Simulation summary

[HSE06] Nb₂Cs₅S₄Cl₉ in Immm, No. 71, substitutional Te impurity at the Cl site (Te_Cl) (site 2 of 3), 1 out of 18: computed maximum bandgap in the neighbourhood of the Fermi energy = 1.175 eV, computed HOMO-LUMO gap = 1.132 eV, total magnetization of the cell = 1 μB, highest spin magnetic moment among all atomic sites = 0.380 μB
[r2SCAN+rVV10] Pt₂SnTiS₈ in P3m1, No. 156, neutral Pt monovacancy (V_Pt) (site 1 of 2), vs. pure elements, 36 atoms/cell: defect formation enthalpy ΔH_f = 5.05 eV
[vdW-DF3-opt1] SrRuPF in P4/nmm (remark: doubtful: it includes the strain energy of another functional's geometry): E_form = -2.17 eV per atom
[vdW-DF-cx] CdCl₂ in R3̄m, No. 166, 2D form, 3L: CBM depth below vacuum = 4.35 eV
[r2SCAN] Ga₂CuPd₃(101) in P4/mmm, No. 123, film 11.7 angstroms in thickness: surface energy per unit area = 1.50 J m-2
[r2SCAN] CdAl₈Mn₃Si in Cm, No. 8, middle pair: unit-cell edge length a = 12.94 Å, b = 7.626 Å, c-axis length = 7.774 Å, minimum Cd–Cd separation = 3.999 Å
[PBEsol] ilmenite-type VCuO₃ in R3̄, No. 148, substitutional Ti impurity at the Cu site (Ti_Cu), 1 out of 8: total magnetization of the cell = 3 μB, highest spin magnetic moment among all atomic sites = 0.459 μB
[LC-ωPBE] Sc7CoCl12 in R-3, neutral Cl interstitial, 40-atom cell (remark: doubtful): computed maximum bandgap in the neighbourhood of the Fermi energy = 5.408 eV, computed HOMO-LUMO gap = 5.408 eV
[LDA] Ti₂LaO₆ in I4̄2m, No. 121, substitutional Sr impurity at the La site (Sr_La), 1 out of 4: DOS within ~0.4 eV of E_F = 0.495 states/eV per atom
[r2SCAN+D3(BJ)] ScSCl in Pmmn, sheet, 3 layers: m_h* (harmonic average over directions) = 0.471 m0
[r2SCAN+D3(BJ)] ReCl₂Br₂ in Immm, No. 71, neutral antisite Cl on the Br sublattice (Cl_Br) (site 1 of 2), vs. pure elements, 30 atoms/cell: defect formation enthalpy ΔH_f = -0.28 eV
[r2SCAN] Rh₅W in Amm2, No. 38, neutral Rh monovacancy (V_Rh) (site 5 of 5), 36-atom simulation cell: DOS within ~0.4 eV of E_F = 1.032 states/eV per atom
[PBEsol] Co₂SrPAs in I4mm, No. 107, substitutional Ir impurity at the Co site (Ir_Co), 1 out of 10: DOS within ~0.4 eV of E_F = 0.706 states/eV per atom, DOS spin polarization near E_F = 12.38 %, total magnetization of the cell = 2.755 μB, highest spin magnetic moment among all atomic sites = 0.400 μB
[r2SCAN] CsLaSTe in R3m, neutral Te vacancy, 28-atom cell (remark: doubtful: the moment doesn't fit the electron count, so bands are partly filled on this k-mesh): total magnetization of the cell = 1.41 μB, highest spin magnetic moment among all atomic sites = 0.077 μB
[PBEsol] SnLi₂K₂Te₄, (110)-oriented film, film thickness ~9 Å, plane indexed on the ordered lattice, Se replacing the outermost Te atoms: computed minimum vertical band gap = 1.506 eV
[PET-OMat-S (machine-learned potential)] SnLiAs(101̄1) in R3̄m, No. 166, film 14.4 angstroms in thickness: surface energy per unit area = 0.31 J m-2
[HSE06] BiSnSc₄N₂ in P6̄m2, No. 187, neutral antisite Sn on the Sc sublattice (Sn_Sc) (site 1 of 2), vs. pure elements, 32 atoms/cell (remark: doubtful: it includes the strain energy of another functional's geometry): defect formation enthalpy ΔH_f = 4.41 eV
[r2SCAN] HfTi2RuO8 in Pmmm, Zr substituting for Ti (site 2 of 2), 1 in 6 (remark: not the ground state): unit-cell edge length a = 3.094 Å, b = 6.597 Å, c-axis length = 6.619 Å, ⟨d_NN⟩ (dopant site, 6-fold coordination) = 2.085 Å, change in cell volume per atom = 1.774 %
[LDA] TiSe₂O₆ in R3, No. 146, substitutional vanadium impurity at the Ti site, 1 out of 4: total magnetization of the cell = 1 μB, highest spin magnetic moment among all atomic sites = 0.988 μB
[M06-HF] GaIn₇Se₄S₄ in P1, No. 1, neutral native Se interstitial (Seᵢ), 32-atom simulation cell: computed maximum bandgap in the neighbourhood of the Fermi energy = 5.760 eV, computed HOMO-LUMO gap = 5.760 eV
[HSE12] Al₃MoTi₂(100) in Cmmm, No. 65, film 8.1 angstroms in thickness: computed bandgap energy = 0.00 eV
[r2SCAN] Al₃AgNi in R3m, No. 160, neutral Ni monovacancy (V_Ni), vs. pure elements, 35 atoms/cell: defect formation enthalpy ΔH_f = 0.85 eV
[MS1] Sn₂RhLa in R3̄m, No. 166, substitutional Ag impurity at the Rh site (Ag_Rh), 1 out of 8: DOS within ~0.4 eV of E_F = 0.478 states/eV per atom
[LDA] MoSnSe₄, substitutional Br impurity at the Se site (Br_Se) (next to 2 Mo and 1 Sn) in a sheet, 1 out of 24: E_vac − E_F = 5.64 eV